{"formula": "rhombohedral Ca4Pt2Pd", "sg": "R-3m", "xc": "MS1", "volume per atom [Å3/atom]": 24.5}
{"formula": "cubic Mg2AuAg", "sg": "Fm-3m", "case": "(110) face, 9.2 Å thick film", "xc": "HSE06", "work function Φ [eV]": 4.08}